DFT results

Experimentally, Y2O3 (cubic, Ia-3) has a density of 5.03 g/cm³ (theoretical density). With PBE, we obtain for A-type Y2O3 (space group P-3m1) a unit cell dimension a of 3.670 angstrom, a unit-cell edge length c of 5.898 angstrom, a density of 5.451 g/cm^3, a mean NN distance of 2.280 angstrom and a minimum distance between any two atoms of 2.205 angstrom.
Calculations on a film with its surfaces parallel to the (100) planes of RuCoGeSi (thickness ≈ 14 Å, indices referred to the ordered cell, Sn substituted for the outermost Ge) with PBE yield a N(E) within ~0.2 eV of E_F of 0.544 states/eV per atom, a spin polarization near E_F of -8.32 % and a largest on-site spin moment of 0.649 μ_B.
With PBE, we obtain for the (010) surface of B33 ZrNi (space group Cmcm) (5.0 Å film) a N(E) within ~0.2 eV of E_F of 1.003 states/eV per atom.
With GFN1-xTB (tight binding), we obtain for W7Ta (space group P-4m2) a cell volume per atom of 17.3 A^3/atom.
In experiments on ZrO2 (phase not stated), the electron affinity is 2.5 eV. With vdW-DF-cx, we obtain for the (010) surface of monoclinic ZrO2 (space group P21/c) (5.2 Å film) a conduction band minimum below the vacuum level of 1.31 eV.
Calculations on a sheet of WMoO6 (space group Amm2) (1 layer) with LDA (remark: doubtful) yield a conduction band minimum below the vacuum level of 8.92 eV.
In the lab, bulk HfO2 (monoclinic, P21/c) shows a band gap of 6.0 eV (approximate). With PBE, we obtain for the hafnium(IV) oxide(100) surface (space group P4₂/nmc, #137) (film thickness 9.0 Å) a calculated VBM–CBM gap of 3.09 eV.
With vdW-DF2, we obtain for In₃AlN₂P₂ (space group Cmm2, #35) (remark: doubtful) a N(E) within ~0.4 eV of E_F of 0.066 states/eV per atom.
With r2SCAN, we obtain for the (001) surface of SrZrO3 (space group Pnma) (5.8 Å film) a calculated min. direct gap of 3.897 eV.
Calculations on Al₂GaAs₃ (space group Cc, #9) with PBEsol yield a harmonic average of the effective mass of holes over crystal directions of 0.184 mₑ.
Calculations on selenium on the chlorine site in ZrPCl (space group P3m1, #156) (+2.4% biaxial strain in the (0001) plane, 1/9 doping) with r2SCAN (remark: doubtful: it includes the strain energy of another functional's geometry) yield a substitution energy of 1.85 eV.
With PBEsol, we obtain for HfTiN (space group Pmn2₁, #31) a N(E) within ~0.2 eV of E_F of 0.454 states/eV per atom.
Calculations on the Ba₂S₃(110) surface (space group I4₁md, #109) (film thickness 8.3 Å) with optB88-vdW yield an ionization energy of 4.54 eV.
With HSE06@PBE, we obtain for the SnSiO₄(100) surface (space group P2₁, #4) (film thickness 9.3 Å) an ionization energy of 9.49 eV.
With PBE, we obtain for a neutral aluminum vacancy defect in YAP (yttrium monoaluminate) (40-atom simulation cell) a total spin magnetic moment of the cell of 3 μ_B and a largest on-site spin moment of 0.309 μ_B.
Experimentally, SnS2 (P-3m1) has an electron affinity of 4.24 eV. Calculations on a two-dimensional structure of 2H-stannic sulfide (2-layer-thick film) with LDA yield a conduction band minimum below the vacuum level of 5.56 eV.